BaSrPbSnO6 (space group I-4)
functional: PBEsol
remark: doubtful: it includes the strain energy of another functional's geometry
E_f: -2.03 eV atom⁻¹

NiCu3 (space group Pmm2)
functional: PBEsol
E_f: 0.02 eV atom⁻¹